First-principles data

formula & space group & system & functional & remark & specific surface energy [J/m²] \\
\hline
TiTaO$_4$ (010) & P2$_1$/c & 9.4 Å film & MACE-MPA-0 (machine-learned potential) & - & 0.7 \\
Ba$_2$SeTe (11-20) & R-3m & 19.0 Å film & r²SCAN+SOC & doubtful: it includes the strain energy of another functional's geometry & 0.6 \\
Pd4Te & P-421c & (001) surface, 8.6 Å film & vdW-DF2 & doubtful: it includes the strain energy of another functional's geometry & 0.6 \\
CaZnSbH (11-20) & R3m & 8.6 Å film & mBEEF & doubtful: it includes the strain energy of another functional's geometry & 0.5 \\
MgY$_3$Ir$_3$Zn$_2$ (010) & Amm2 & 6.1 Å film & r2SCAN & - & 1.5 \\
barium titanate (BaTiO$_3$) & P2$_1$/m & (001) facet, 18.9 Å film & vdW-DF & doubtful: it includes the strain energy of another functional's geometry & 0.5 \\
Ti$_3$CuZn$_2$ (110) & P4/mmm & 5.9 Å film & r²SCAN+D3(BJ) & - & 2.2 \\
magnesium titanate (MgTiO$_3$) & P-1 & (100) facet, 20.1 Å film & r²SCAN+rVV10 & - & 1.0 \\
CrMnIrSi & F-43m & (110) surface, 4.1 Å film & PBEsol+SOC & - & 2.7 \\
TiCuAl & P-6m2 & (11-20) surface, 4.2 Å film & vdW-DF-C09 & doubtful: it includes the strain energy of another functional's geometry & 2.2 \\
Sc3NiC4 & Immm & (100) surface, 6.8 Å film & r2SCAN & - & 2.3 \\
Hf4C2AsSe & P-6m2 & (11-20) surface, 8.5 Å film & HSEsol & doubtful: it includes the strain energy of another functional's geometry & 2.4 \\
AgCuAl & P21/m & (001) surface, 8.2 Å film & MACE-MPA-0 (machine-learned potential) & - & 1.3 \\
CuMoO4 & Cmcm & (110) surface, 9.6 Å film & HSE03 & doubtful: it includes the strain energy of another functional's geometry & 2.5 \\
NbNi$_4$ (001) & Imma & 18.3 Å film & LDA & doubtful: it includes the strain energy of another functional's geometry & 2.7 \\
CsI4 & P21/c & (001) surface, 20.4 Å film & TM & doubtful: it includes the strain energy of another functional's geometry & 0.1 \\
Mg$_6$PtAg$_2$ (10-10) & P-3m1 & 8.1 Å film & MS-PBEl & doubtful: it includes the strain energy of another functional's geometry & 0.9 \\
Ir$_3$Co$_4$ (010) & P-1 & 10.4 Å film & r2SCAN & doubtful: it includes the strain energy of another functional's geometry & 2.3 \\
hexalithium uranate (Li$_6$UO$_6$) & R-3m & (10-11) facet, 10.3 Å film & MACE-MPA-0 (machine-learned potential) & - & 0.5 \\
ZrTiN (001) & C2/m & 14.8 Å film & HSE06 & doubtful: it includes the strain energy of another functional's geometry & 1.9 \\
CsBiSTe (11-20) & R3m & 8.7 Å film & PET-OMat-S (machine-learned potential) & - & 0.1 \\
Li2BaCd2Ge2 & R-3m & (10-11) surface, 11.7 Å film & LDA & doubtful: it includes the strain energy of another functional's geometry & 0.8 \\
Sc2C & R-3m & (11-20) surface, 13.2 Å film & BEEF-vdW & doubtful: it includes the strain energy of another functional's geometry & 1.7 \\
BaAg4Sb2 & P42/mnm & (100) surface, 8.5 Å film & r2SCAN & - & 0.5 \\